At the r²SCAN level, Cs$_{3}$LaY$_{2}$S$_{6}$ (#8) shows a heat of formation of -2.16 eV atom⁻¹. According to SevenNet-l3i5 (machine-learned potential), Sn2Bi2S5 (Cm) has a heat of formation of -0.36 eV atom⁻¹. At the HSE06 level, CaLaIrCu (#38) shows a heat of formation of -0.43 eV atom⁻¹. According to HSE06, Ta$_{3}$C$_{2}$S (#194) (remark: doubtful: it includes the strain energy of another functional's geometry) has a heat of formation of -0.78 eV atom⁻¹. According to r2SCAN+rVV10, Ni$_{2}$In$_{2}$Sb (#164) has a heat of formation of -0.10 eV atom⁻¹. According to SevenNet-l3i5 (machine-learned potential), YNi$_{3}$Au$_{2}$ (#191) has a heat of formation of -0.31 eV atom⁻¹. According to PET-OMat-S (machine-learned potential), Ti$_{2}$NbMo$_{3}$N$_{6}$ (#146) has a heat of formation of -0.91 eV atom⁻¹. At the SCAN level, Cu$_{2}$ZnSnSeTe$_{3}$ (#8) (remark: doubtful: it includes the strain energy of another functional's geometry) shows a heat of formation of -0.26 eV atom⁻¹.